Calculated properties

compound; case; method; remark; lower limit of log10 of the uptake rate on W(110) over that on Si3N4 (550 °C); upper limit of log10 of the uptake rate on W(110) over that on Si3N4 (550 °C)
bare W(110) versus amorphous Si3N4 with 4.3 NH2 and 4.3 NH per nm²; "initial uptake of MoCl5 after the inhibitor N,N-dimethylaniline (100 Pa; a full layer wherever it stays), gas-phase precursor at a pressure of 10 Pa"; transition-state theory on r2SCAN+rVV10 (no better than guessing on published processes); "this method missed its lab check on sticking probabilities; first steps on ideal surfaces, not a film's selectivity; one patch of a glass that a learned potential made; the limits are for a further step that takes 1 s or no time; the slab has a lower form; this approach missed its lab check on selectivity; uptake on Si3N4 may be too high; uptake on W(110) may be too high"; -0.7; 0.5